Ni substituting for Si at the coincidence interface of Pnma NiSi(010) with Ta-terminated WC-type TaN(0001), preferred site, one antisite defect in every 1.42 nm², 5:19 surface cells coincident, 7.4° twist, TaN lattice strained by 3.5% and -3% / r2SCAN meta-GGA (remark: an idealized interface, with no sites tried inside the TaN) / Ni antisite to nearest Si separation 2.43 Å / nearest-neighbour Ni-Ni distance of the antisite atom 2.49 Å / Ni antisite to nearest Ta separation 2.51 Å / QTAIM charge of the Ni antisite atom -0.43 e / Ni antisite Hirshfeld magnetic moment 0.00 μ_B / volume of the Voronoi polyhedron around the Ni antisite atom 12.8 Å3